orthorhombic VTiO<sub>4</sub> (Cmmm) | MACE-MPA-0 (machine-learned potential) | energy relative to the I41md order: 3.498 meV/atom
orthorhombic WSiO<sub>4</sub> (Pmmm), Pmm2 chemical order, 50% hetero-pairs | vdW-DF (remark: doubtful: it includes the strain energy of another functional's geometry) | energy relative to the I41md order: -19.72 meV/atom
GeSnC (Imma) | PBEsol | energy relative to the I41md order: -162.7 meV/atom
Hf4CO (Cmmm) | MS-B86bl (remark: doubtful: it includes the strain energy of another functional's geometry) | energy relative to the I41md order: 3.830 meV/atom
orthorhombic SnZrO<sub>4</sub> (Pmmm) | rigid-ion Morse (force field) | energy relative to the I41md order: 1.885 meV/atom